Simulation summary

Cs₄MgAs₂Cl₁₂ (R-3m) by SevenNet-0 (machine-learned potential) → ΔE_f -1.56 eV/atom
KSrI₃ (P4/mbm) by PBE → ΔE_f -1.72 eV/atom
ordered Ba₀.₅Sr₀.₅Si₂ (P2/m) by PET-MAD-S 1.6 (machine-learned potential) → ΔE_f -0.42 eV/atom
TiNbAl₂ (Cmmm) by PBEsol → ΔE_f -0.37 eV/atom
LaAl₂BiO₆ (R32) by MACE-MPA-0 (machine-learned potential) → ΔE_f -2.83 eV/atom
Ge₃Cl₈ (P2₁/c) by LDA (remark: doubtful: it includes the strain energy of another functional's geometry) → ΔE_f -0.92 eV/atom
RuCo2NiSi8 (Cm) by PBE (remark: doubtful: it includes the strain energy of another functional's geometry) → ΔE_f -0.34 eV/atom
ordered InGa₀.₅Al₀.₅O₃ (R3) by r2SCAN → ΔE_f -2.19 eV/atom